DFT results

r2SCAN+rVV10 predicts that the band of the antisymmetric deformation of CH3 bonded to two Ru (mixed with the umbrella of CH3 bonded to two Ru; the higher in wavenumber of 2 such; one mode per cell) at the reacting site after the step AlMe3 → AlMe2* + Me* on uncovered (0001) face of ruthenium (computational cell 1.0 nm² in area) (remark: such values missed their lab check in r2SCAN+rVV10; the product may have lower forms) has a harmonic wavenumber of 1500 cm-1 and a harmonic wavenumber with D in place of H of 1082 cm-1.
HSE06 on r2SCAN geometries predicts that an O atom (bonded to 4 Zn; to 5 Zn without the defect; 3.41 Å from the defect) at an O vacancy (charge +2; the missing O was bonded to 1 In, 1 Ga and 2 Zn; nearest metals Zn at 1.5 Å, Ga at 2.3 Å, In at 2.4 Å, Ga at 3.2 Å and Zn at 3.3 Å) in low-density amorphous structure of InGaZnO4 at 5.53 grams per cubic centimetre (remark: such values missed their lab check; a learned potential made the glass) has a quadrupole coupling C_Q of ¹⁷O of -2.05 MHz.
r²SCAN predicts that a Cu_Si center in zinc-blende GeSi (F-43m) (ordered-alloy cell, N↑ − N↓ equivalent to 1 μB with defect charge -2 and 0 μB with defect charge -3) (remark: one charge would lose its carrier to a band; this method missed its lab check) has a transition level above valence band (-2/-3) of 0.87 eV and a transition level below conduction band (-2/-3) of -0.09 eV.
RPBE//rev-vdW-DF2 predicts that the reaction IrF6* → IrF5* + F* on Ir(211) precovered with 5.5 H per nm² (1.09 nm² cell) (remark: it binds differently on the clean surface) has an energy of the transition state less that on the clean surface, both relative to the gas of 1.27 eV.
harmonic transition-state theory on RPBE//rev-vdW-DF2 gives the reaction Ti(CH3)2Cp2* → Ti(CH3)2(Cp)* + (Cp)* on Si-terminated C54-TiSi2(111) precovered with 8.8 Cl per nm² (slab area 1.82 × 10⁻¹⁴ cm² per cell) (remark: the barrier may be far too high, as the path may not begin at the reactant's lowest pose; the surface itself rearranges; counts from the reactant's rearranged layer; the top may be too high, as its layer is in a higher form than the reactant's; may include a further rebuilding of the surface; a lower path may have been missed; only an estimate, as no saddle converged; may be too fast, as any rise to the separated fragments isn't counted) a log10 of the reaction probability per collision from the gas (300 °C, if the layer doesn't block it) of -33.1.
r2SCAN ΔSCF predicts that a V_Ga center in GaSb (charge -3, atom: Sb with 3 Ga at 2.63 to 2.64 Å, 2.3 Å from the defect) (remark: such values missed their lab check, which had only other elements; one k-point can split like atoms by about 0.3 eV) has a core-level Sb 3d binding-energy shift (relative to the perfect crystal) of -1.08 eV, an initial-state part of the Sb 3d shift (relative to the perfect crystal) of -1.06 eV and a final-state (screening) part of the Sb 3d shift (relative to the perfect crystal) of -0.02 eV.
r2SCAN on r2SCAN+rVV10 geometries gives an F atom (bonded to Mo, and to Ti of the surface; one of 2 alike) of intact adsorbed MoF6 on pristine (101) facet of anatase TiO2 (surface coverage 0.86 nm⁻²) (remark: at best metastable, as a reacted form is lower) a Bader charge of F (ground state) of -0.65 e, a Bader charge of F (with the core hole, counting its charge) of 0.00 e and an adsorbate's gain of Bader electrons with the core hole (which overstates the charge transfer) of 0.21.
LAK on r2SCAN+rVV10 geometries gives 2H-WSe2 (space group P63/mmc) with Re replacing 2% of the W atoms (3.2×10²⁰ cm⁻³) (bulk van der Waals crystal, ordered neutral dopants, lattice fixed at undoped-host r2SCAN+rVV10 values, mm2 (C2v) site, without spin-orbit coupling) (remark: not checked against measurements) a calculated band gap of the undoped host of 1.201 eV.
optB86b-vdW on r2SCAN geometries predicts that a Cu_Si center in RuSi (Pm-3m) (remark: not checked against measurements; may not be converged with the cell's size) has a solution energy (against bulk Cu and bulk Si) of 0.71 eV.
HSE06 gives Pd on Ga's site in zinc-blende GaP (F-43m) a distance from the Pd atom to its nearest neighbour, P (charge +1) of 2.30 Å, a displacement of the Pd atom from the lattice site (charge +1) of 0.23 Å, a distance from the Pd atom to its nearest neighbour, P (charge 0) of 2.33 Å, a displacement of the Pd atom from the lattice site (charge 0) of 0.12 Å, a distance from the Pd atom to its nearest neighbour, P (charge -1) of 2.32 Å and a displacement of the Pd atom from the lattice site (charge -1) of 0.15 Å.
r²SCAN predicts that an O atom (bonded to 2 In and 2 Ga; 2.45 Å from the defect) at an O vacancy with one H 4.1 Å away (charge -1; as H on metal; the missing O was bonded to 3 In and 1 Ga; the metals nearest to the vacant site are In at 1.6 Å, In at 1.7 Å, In at 2.5 Å, In at 3.3 Å and In at 3.4 Å) in amorphous mixed oxide of indium, gallium and zinc in the atomic proportions 4:1:1 (remark: not checked against measurements; a learned potential made the glass; it may ionize in a larger cell; metals trap two of the electrons, and in HSE06 such forms are almost never as stable as charge +1; without the cell's charged background, about 0.2 eV higher per unit of positive charge; with the core hole its sign may differ) has an initial-state O 1s binding-energy shift (relative to its element's mean in the defect-free film) of 0.17 eV and an initial-state O 1s binding-energy shift (relative to the same atom without the defect) of -0.42 eV.
HSE06 on r2SCAN geometries predicts that an O atom (bonded to 2 In and 2 Zn; to 1 In and 3 Zn without the defect; 2.84 Å from the defect) at interstitial H (charge -1; as a hydroxyl; nearest metals Zn at 2.5 Å, Zn at 2.6 Å, Zn at 2.7 Å, Zn at 2.7 Å and Zn at 2.8 Å) in amorphous In-Zn-O with In:Zn = 1:3 (remark: such values missed their lab check; a learned potential made the glass; it may ionize in a larger cell; metals trap two of the electrons, and in HSE06 such forms are almost never as stable as charge +1; includes a lasting rearrangement of the glass) has a quadrupole coupling C_Q of ¹⁷O of -0.71 MHz.
HSE06 gives N on O's site next to Si on La's site in hexagonal La2O3 (P-3m1) (charge +3, spin 1/2, on the O site with 4 La at a mean 2.39 Å, about C1 symmetry, nucleus: La with 6 O at 2.30 to 2.71 Å and 1 N at 2.71 Å, 2.71 Å from the atom with the most spin) a net spin on the atom (in its Voronoi cell) of 0.002 electrons.
rev-vdW-DF2//r2SCAN+rVV10 predicts that the reaction O-H* + Sn(NMe2)4 → O-Sn(NMe2)3* + HNMe2 (first ligand exchange) on hydroxylated monoclinic ZrO2(-111) with 2.3 terminal OH, 2.3 bridging OH and 2.3 H2O per nm² (slab model with a 1.33 nm² lateral cell) (remark: not checked against measurements) has an adsorption energy before reaction (negative if bound) of -1.08 eV, a reaction energy (from the separated reactants to the separated products) of -0.25 eV, a reaction energy (from the separated reactants to the separated products, at the best site found) of -1.26 eV, a reaction energy (from the separated reactants to the adsorbed products, before desorption) of -1.14 eV and a desorption energy of the gaseous product of 0.90 eV.
r2SCAN+rVV10 predicts that a near-interface Ge dangling-bond defect backed by one Ge and two Si at SiO2 on relaxed Si0.5Ge0.5(001) (0.5 Å into the Si0.5Ge0.5 from interface 2, total charge 0, reaction: Ge• + HF → Ge-F + H) (remark: one path at one site in one model; the released atom ends up bonded, not free; not checked against measurements) has a forward barrier of 1.08 eV, a reverse barrier of 1.21 eV and a reaction energy (final less initial state) of -0.12 eV.
r2SCAN+rVV10 predicts that orthorhombic (oIII, Pca2_1) HfO2 with 3.12% of its oxygen sites left vacant without charge compensation (Hf32O62 supercell of a (111) film at 0% biaxial strain, uniform switching path through Pbcm with oxygen crossing the cation planes) (remark: not checked against measurements) has a switching barrier of 153.4 meV per formula unit, an energy of the reversed state relative to the start, with the dopants left in place of 0.0 meV per formula unit, a spontaneous polarization (half the charge switched along c) of 66.9 μC/cm² and a spontaneous polarization (normal to the film) of 39.1 μC/cm².
r²SCAN predicts that I trapped at a vacancy of Co in CoSi (P213) (I next to 6 Co and 7 Si, one Si atom moved from its own site to a site of Co, including the vacancy's formation, I taken from HI with release of H2, removed Co referred to the pure element) (remark: not checked against measurements) has a solution energy (without zero-point energy) of 10.05 eV and a solution energy (with zero-point energy) of 10.08 eV.
r2SCAN+rVV10 gives a surface Hf atom (bonded to 6 O, and to Cl of the adsorbate; 1.5 Å below the adsorbate-free surface's top heavy atom; one of 2 alike) beside reacted WCl6 (split into Cl5W (on Hf and O) and Cl (on Hf)) on (-111)-oriented monoclinic HfO2 after surface hydroxylation (2.3 × 10¹⁴ terminal and 2.3 × 10¹⁴ bridging OH groups/cm²) (surface coverage 0.76 nm⁻²) (remark: other products may be lower) a shortest bond length Hf-O of 2.10 Å, a longest bond length Hf-O of 2.21 Å and a bond length Hf-Cl (to the adsorbate) of 2.47 Å.
HSE06 predicts that interstitial O near the interface of Al2O3 on 4H-SiC(0001) (5.0 Å into the 4H-SiC from interface 2, the C face, (000-1), of 4H-SiC against Al2O3, bonded to 1 C + 2 Si at charge +2, bonded to 3 Si at charge -2) (remark: one site in one model; involves a charge that breaks a bond of the interface's own; this method missed its lab check; includes rebonding) has a vertical level above valence band of 4H-SiC (charge -1 to -2) of 2.52 eV, a vertical level above valence band of 4H-SiC (charge -2 to -1) of 0.68 eV, a relaxation energy after the vertical transition (charge -2 to -1) of 2.29 eV and a mass-weighted displacement ΔQ between the charge states (-1/-2) of 17.8 amu^½ Å.
DD-PBE0 on HSE06 geometries gives Li_Al–Sc_Al in AlN (charge +1, spin 3/2, about Cs symmetry, nucleus: Al with 4 N at 1.87 to 1.89 Å, 3.81 Å from the atom with the most spin, mean of 2 alike) a quadrupole coupling eQVzz/h of ²⁷Al of 3.75 MHz and a net spin on the atom (in its Voronoi cell) of -0.003 electrons.
LDA on r2SCAN+rVV10 geometries gives a shorted MIM capacitor with a wurtzite Al0.67Sc0.33N(0001) dielectric and Mo(110) electrodes (8 cation planes thick, ordered alloy with zigzag chains of the rarer cation, bcc Mo strained to fit the film, abrupt single-domain model, with 1/3 N added for each outermost cation at its top interface, polarized toward the top interface) (remark: not checked against measurements) an out-of-plane electric field in the film (negative if it opposes the polarization) of 2.7 MV/cm.
harmonic transition-state theory on optB88-vdW//rev-vdW-DF2 predicts that the reaction MoF6* + SiI3* → MoF5* + SiFI3* on tetragonal MoSi2(110) with a mixed Mo/Si termination (remark: the same calculation in rev-vdW-DF2 missed its lab check on barriers; the path may rise further; only an estimate, as no saddle converged) has a log10 of the forward rate constant in s⁻¹ (200 °C, per site at unit coverages) of 8.5, a log10 of the forward rate constant in s⁻¹ (300 °C, per site at unit coverages) of 9.3, a log10 of the forward rate constant in s⁻¹ (400 °C, per site at unit coverages) of 9.9 and a log10 of the backward rate constant in s⁻¹ (300 °C, per site at unit coverages) of -6.6.
r2SCAN ΔSCF on r2SCAN+rVV10 geometries predicts that a surface As atom (bonded to 2 Ga and As; 1.0 Å above the adsorbate-free surface's top heavy atom) beside reacted SF6 (split into F3S (with no bond to the surface) and 3 × F (on Ga)) on bare GaAs(110) surface (surface coverage 0.74 nm⁻²) (remark: its lab check passed, but had no case like this; other products may be lower) has a core-level As 3d5/2 binding-energy shift (relative to the substrate's own line) of 0.28 eV, an initial-state part of the As 3d5/2 shift (relative to the substrate's own line) of 0.38 eV and a final-state (screening) part of the As 3d5/2 shift (relative to the substrate's own line) of -0.10 eV.
r²SCAN gives Pt on Si's site next to Sb on Si's site in diamond cubic Si (Fd-3m) (in its lowest form at each charge) a lowest principal value of the elastic dipole (positive if it expands the crystal) (charge +1, Fermi level at the valence band top) of 0.7 eV, a middle principal value of the elastic dipole (positive if it expands the crystal) (charge +1, Fermi level at the valence band top) of 0.7 eV and a highest principal value of the elastic dipole (positive if it expands the crystal) (charge +1, Fermi level at the valence band top) of 17.5 eV.
r2SCAN+rVV10 predicts that Ge(111), with one H on each top Ge atom, after adsorbing 2.4 HCl per nm² (1.25 nm² cell) (remark: a rebuilt layer, which a real surface needn't reach) has a mean Bader charge (added Cl bonded to 1 Ge) of -0.57 e and a mean Cl-Ge bond length (added Cl bonded to 1 Ge) of 2.189 Å.
r²SCAN predicts that a Zr_Al center in Al3As4In (P-43m) (ordered phase of the alloy) has a unpaired electrons (charge +1) of 0.0 and a unpaired electrons (charge 0) of 1.
HISS predicts that an O dangling bond (one Al back-bond) near the a-Al2O3/1L-WSe2 interface (1.1 Å into the amorphous Al2O3 from interface 2, total charge 0, reaction: O-H → bare O + H on a nearby anion) (remark: one path at one site in one model; not checked against measurements) has a forward barrier of 1.05 eV, a reverse barrier of 0.22 eV and a reaction energy (final less initial state) of 0.83 eV.
HSE06 on r2SCAN+rVV10 geometries gives wurtzite GaN co-doped with Mg (8.33% of cation sites) and Si (8.33% of cation sites) ((0001)-oriented film at 0% biaxial strain, single Ga40Mg4Si4N48 special quasirandom structure, lowest unconstrained polarization-switching path found for 48 formula units) a calculated band gap (at the transition state) of 3.13 eV.
HSE06 gives an O vacancy with added H near the interface of SiO2 on Si(001) (0.3 Å into the Si from interface 1) (remark: one site in one model; its depth differs with its charge; this method missed its lab check) a transition level above valence band of Si (+1/0) of 0.71 eV and a transition level above valence band of Si (0/-1) of 0.97 eV.
transition-state theory on HSE06-D3(BJ)//r2SCAN+rVV10 predicts that the etch step (*N)2(*NH)Si(NH2) + HCl(g) → (*N)2(*NH)SiCl + NH3(g) (HCl replacing NH2) on amorphous Si3N4 slab bearing 4.3 NH2 and 4.3 NH per square nanometer of surface (initial d(Si-N) = 1.71, 1.71, 1.81, 1.85 Å at the reacting Si, 1.71 Å bond broken, cell area 1.16 nm²) (remark: r2SCAN+rVV10 missed its lab check on barriers; a higher saddle may lie on the way; a proton is already shared or passed in the adsorbed state; its edge-sharing tetrahedra may be unusually reactive; one patch of a glass that a learned potential made; one site of one small amorphous model; the saddle covers only a later part of the step; the surface is metastable, as it has a lower form) has a log10 of the rate constant of crossing the barrier in s⁻¹ (from the adsorbed state, 25 °C) of -16.1, a log10 of the rate constant of crossing the barrier in s⁻¹ (from the adsorbed state, 250 °C) of -3.7 and a log10 of the rate constant of crossing the barrier in s⁻¹ (from the adsorbed state, 600 °C) of 2.9.
ωB97M-V//ωB97X-D3(BJ) predicts that the pre-reaction complex of the gas-phase protolysis ZrF4 + H2O2 → Zr(OOH)F3 + HF (S = 0) (remark: not checked against measurements) has an enthalpy at 298 K relative to the separated reactants of -67.9 kJ/mol.
B3LYP-D4/C-PCM gives the second intermediate in the aqueous cleavage of the Si-Si bond of SiH(OSiH3)(SiH3)-SiH3 (a cluster model of silicon's native oxide) by water (helped by NH3) (3 further explicit waters, etchant at 1 mol/L, associative path; at this point: with the bond broken and a new group on the center) a Si-Si distance (bond to the leaving group) of 4.060 Å.